DFT results

compound & system & functional & remark & result \\
\hline
bare (111) face of copper & reaction SiC4H11* → C4H9* + SiH* + H* at a full inhibitor layer of butylsilane (bound by SiH3(nBu) → SiC4H11* + ½ H2; 6.1 per nm²), simulation cell cross-section 1.48 nm² & r²SCAN+rVV10 & this method missed its lab check on layers' densities and losses; other bonds change too; the products may lie far above their lowest places & reaction energy (to the adsorbed products) 1.53 eV \\
amorphous HfO$_{2}$ with 6.7 × 10¹⁴ F atoms/cm² & MoO2Cl2 adsorbed on a full inhibitor layer of butanethiol (bound by BuSH + F* → C4H9S* + HF; 4.2 per nm²), less one molecule per cell,, 1.19 nm² supercell, gas pressure 10 Pa & transition-state theory on HSE06-D3(BJ)//r²SCAN+rVV10 & not checked against measurements; one patch of a glass that a learned potential made; the slab has a lower form; with estimated vibrations & log10 of the equilibrium fractional coverage by the intact molecule, ignoring reactions (400 °C) -6.1 \\
amorphous MoO3 with 4.1 OH per nm² (a model of molybdenum's native oxide) & reaction O-H* + Ru(EtCp)2 → O-Ru(EtCp)* + EtCpH (Ru(EtCp)2 = bis(ethylcyclopentadienyl)ruthenium) at a full inhibitor layer of pyridine (bound by pyridine → C5H4N* + H*; 2.0 per nm²), less one molecule per cell,, 1.46 nm² cell & r²SCAN+rVV10 & not checked against measurements; one patch of a glass that a learned potential made & reaction energy (from the separated reactants to the separated products) 1.15 eV \\
bare W(110) & reaction Hf(NMe2)4 → C8H23HfN4* + H* (by C-H scission; Hf(NMe2)4 = tetrakis(dimethylamido)hafnium) at a full inhibitor layer of aniline (bound by aniline → C6H6N* + ½ H2; 2.7 per nm²), 1.48 nm² cell, gas at 10 Pa & transition-state theory on rev-vdW-DF2//r²SCAN+rVV10 & not checked against measurements; an unconfirmed saddle; the inhibitors move aside, over an unknown barrier; with estimated vibrations & log10 of the rate constant of the reaction from the adsorbed state in s⁻¹ (250 °C) -0.7 \\
OH/H-terminated Si(100)-(2×1) (one of each per dimer, all OH on the same side of the dimer row) & reaction Ru(tmm)(CO)3 → Ru(tmm)(CO)2* + CO (Ru(tmm)(CO)3 = tricarbonyl(trimethylenemethane)ruthenium), simulation cell cross-section 1.18 nm² & r²SCAN+rVV10 & - & Ru-O distance at the transition state (a bond that the reaction forms) 2.64 Å; Ru-C distance at the transition state (a bond that the reaction breaks) 2.67 Å; lower bound on the transition state's imaginary frequency 120 cm-1 \\
a-Al$_{2}$O$_{3}$ slab with 7.2 surface OH per nm² & reaction O-[C6H12BO2]* + MoO2Cl2 → O-MoO2Cl* + [C6H12BO2]Cl at a full inhibitor layer of pinacolborane (bound by HBpin + H* → BC6H12O2* + H2; 2.7 per nm²), simulation cell cross-section 1.11 nm² & ωB97M-V//r²SCAN+rVV10 & not checked against measurements; an unconfirmed saddle; one patch of a glass that a learned potential made; the slab has a lower form & transition-state energy (relative to the separated reactants) 0.14 eV; activation barrier (from the adsorbed state) 0.81 eV \\
methylated amorphous SiO2 (a model of SiOCH), with 2.8 Si-CH3 and 1.4 OH per nm² & dicarbonyl(cyclopentadienyl)cobalt adsorbed on a full inhibitor layer of acetic acid (bound by AcOH + OH* → C2H3O2* + H2O; 0.7 per nm²), 1.45 nm² cell & optB88-vdW//r²SCAN+rVV10 & not checked against measurements; one patch of a glass that a learned potential made; the slab may have a lower form & molecular adsorption energy (negative if bound) -0.93 eV \\
clean TiN (100) facet & reaction [CH3O]* + Mo(cht)(CO)3 → [CH3O]Mo(cht)(CO)2* + CO (Mo(cht)(CO)3 = tricarbonyl(cycloheptatriene)molybdenum) at a full inhibitor layer of trimethoxy(propyl)silane (bound by Si(nPr)(OMe)3 → SiC5H13O2* + CH3O*; 1.7 per nm²), less one molecule per cell,, simulation cell cross-section 1.78 nm² & rev-vdW-DF2//r²SCAN+rVV10 & not checked against measurements; a spectator ligand has slipped on or left its metal; an unconfirmed saddle & transition-state energy (relative to the separated reactants) -0.23 eV; activation barrier (from the adsorbed state) 1.16 eV \\